First-principles data

amorphous oxide with a metal composition of In:Ga:Zn = 5:1:3, Zn atom (bonded to 4 O; 3.90 Å from the defect) at an O vacancy holding two H (charge +2; as one H on metal and a hydroxyl; the missing O was bonded to 3 In and 1 Zn; nearest metals In at 2.0 Å, In at 2.5 Å, In at 2.6 Å, Zn at 2.6 Å and In at 3.6 Å) by HSE06 on r²SCAN geometries (remark: such values missed their lab check; a learned potential made the glass) -> ⁶⁷Zn quadrupolar coupling constant C_Q 25.6 MHz
clean Co(0001), ordered monolayer of the carboxylic acid C12H24O2 (R-COOH → RCOO* + ½ H2, R = undecyl), 4.76 molecules per nm², 1 per cell by rev-vdW-DF2 (remark: this kind of calculation missed its lab check; such tilts were far too large) -> chain tilt with respect to the substrate normal 33 °
TaSi2 (P6222), randomly placed Ta atoms on Si sites, 12.2 per 100 lattice sites, or 18% of the Si sites, atoms at rest, averaged over directions by PBEsol + Kubo-Greenwood (remark: not checked against measurements) -> residual electrical resistivity 195 micro-ohm cm, residual electrical resistivity normalized by defect concentration 16 μΩ cm per % of sites
β-Si3N4(0001) surface with 6.0 NH2 and 6.0 NH groups per nm², etch step (*N)SiF3 + H2O(g) + H2O(g) → *NH + H2O(g) + SiF3(OH)(g) (H2O breaking the last Si-N back bond, with a second H2O as the proton's relay; once the site has reacted with 2 HF; the site also has a dative bond), 1.50 nm² cell by transition-state theory on r²SCAN+rVV10 (remark: this method missed its lab check on barriers; a higher saddle may lie on the way; other bonds change too; the reference surface relaxed to a lower form) -> log10 of the first-order rate constant in s⁻¹ for reaction of the adsorbed reactant at 25 °C -3.7, log10 of the first-order rate constant in s⁻¹ for reaction of the adsorbed reactant at 250 °C 2.1, log10 of the first-order rate constant in s⁻¹ for reaction of the adsorbed reactant at 600 °C 5.2
TiN (Fm-3m, No. 225), cation-centered coherent twin boundary (CTB) on (111) by r²SCAN (remark: not checked against measurements) -> fault energy per unit area 437 mJ/m²
self-trapped holes (a peroxide at charge +2) in amorphous Ga-Zn oxide (Ga:Zn = 5:1), on atoms within a few Å of an O site at the top of the valence band, originally bonded to Ga at 1.81 Å, Zn at 1.88 Å, Zn at 1.96 Å by r²SCAN (remark: a learned potential made the glass; not checked against measurements, and a related check on crystals missed; one site in one model; the holes would rather be in the valence band) -> transition level ε(2+/0) measured down from the CBM 2.48 eV, transition level ε(2+/0) measured from the VBM -0.33 eV
Σ53 (950)[001] symmetric tilt grain boundary in fcc Al by r²SCAN (remark: not checked against measurements) -> interfacial work of separation 1.64 J/m²
bare Cu(111), reaction HfCl4 → HfCl3* + Cl* at a full inhibitor layer of pyridine (bound by pyridine → C5H4N* + ½ H2; 4.7 per nm²), less one molecule per cell,, 1.48 nm² cell by r²SCAN+rVV10 (remark: not checked against measurements; the inhibitors move aside, over an unknown barrier) -> ΔEr for forming the adsorbed products from the non-interacting reactants -0.78 eV
MoO(NH)Cl* → MoO(HCl)N* on the Mo/N-terminated β-Mo2N(001) surface by harmonic transition-state theory on optB88-vdW//rev-vdW-DF2 (remark: the same calculation in rev-vdW-DF2 missed its lab check on barriers) -> log10 of the forward rate constant in s⁻¹ at 200 °C -11.9, log10 of the forward rate constant in s⁻¹ at 300 °C -7.3, log10 of the forward rate constant in s⁻¹ at 400 °C -4.1, log10 kb(300 °C) in s⁻¹, backward reaction 8.7
clean GaAs(110), neutral P atom on As's site, 1.35 nm² cell by RPBE//r²SCAN+rVV10 (remark: r2SCAN+rVV10 missed its lab check) -> segregation energy from the 6th layer to the outermost layer, negative when segregation is favoured 0.23 eV, 6th-to-2nd-layer segregation energy, negative when segregation is favoured 0.01 eV, ΔE_seg(L6→L3), negative for favourable segregation 0.04 eV, segregation energy from layer 6 to layer 4, negative if favorable 0.00 eV
diamond cubic Si (Fd-3m), interstitial Co, charge +1, spin 1, about Td symmetry, nucleus: Si with 4 Si at 2.36 to 2.39 Å and 1 Co at 2.74 Å, 2.74 Å from the atom with the most spin, mean of 6 alike by DD-PBE0 on HSE06 geometries (remark: the isotropic part lacks core polarization) -> ²⁹Si isotropic hyperfine coupling constant -7.85 MHz, A_dip(²⁹Si) (A∥ = A_iso + 2A_dip) -1.30 MHz
saddle point for the gas-phase MoF6 + Si2H6 → Mo(SiH3)F5 + SiH3F silylation reaction, singlet path by ωB97X-D3(BJ) -> incipient Si–F bond distance 2.09 angstrom, Si–F Mayer bond order (forming bond) 0.28
CsCl-type LaZn (Pm-3m, No. 221), r2SCAN structure by r²SCAN (remark: the lattice has imaginary phonons at 295 K in one or more functionals) -> average Fermi velocity 5.57 ×10⁵ m/s
hydrogenated amorphous silicon carbide (SiC:H) with 42% H (modelled as Si40C44H60), reaction Si-Si + NH3 → Si-NH2 + H-Si of one molecule with one Si-Si bond, at one 2.21 Å bond picked as typical, with the attacked Si bonded to 1 H, 2 C and 1 Si, and the leaving Si to 3 C and 1 Si at angles of 88°, 100° and 115° to the bond by transition-state theory on r²SCAN+rVV10 (remark: not checked against measurements; the glass is a bond-switching model; other bonds change too; may be several orders of magnitude too high; the attacked bond doesn't fully break; no tunnelling or back reaction) -> log₁₀ of the elementary-step rate constant in s⁻¹ once the molecule has reached the bond, at 25 °C -36.9, reaction rate per bond at 25 °C in equilibrium with a gas reservoir at 1 bar (log10 of the value in s⁻¹) -43.4
gas-phase reaction [Sn(OMe)2]2 → 2 Sn(OMe)2 by r²SCAN-D4//PBE0-D3(BJ) (remark: not checked against measurements) -> enthalpy change of dissociation at 298 K 163.2 kJ/mol
first transition structure for hydrolytic Si–N bond scission aided by H3PO4 in Si(NH2)F2-NH2 (a molecular model of silicon nitride) in aqueous medium, 3 further explicit waters, etchant at 1 mol/L, associative path; at this point: Si-O forms and H transfer by ωB97M-V/SMD//B3LYP-D4 -> WBI(Si–N_leaving) 0.67, partial charge on the central Si from IAO population analysis 2.00 e, IAO-derived partial atomic charge on the N being displaced -0.92 e